Simulation summary

| formula | system | functional | remark | free-surface segregation energy from its most stable form, off the lattice sites beside an empty Cu site, in bulk CuAl2 (negative if bound) (solute on the CuAl2 fracture surface) [eV] |
|---|---|---|---|---|
| substitutional S on the Cu site at the coincidence-site interface of Al-terminated θ-CuAl₂(001) and Ta-terminated WC-structured TaN(0001) | 1.08 nm² of interface per solute atom, surface cell ratio 3:15, relative rotation 15°, residual TaN strain 0.1% / -3.7% | DFT (r2SCAN) | not checked against measurements; an idealized interface, with no sites tried inside the TaN; the fracture surfaces are metastable; may depend strongly on the coverage; the host has moments that may be an artifact; the conductor would break within itself first | -3.44 |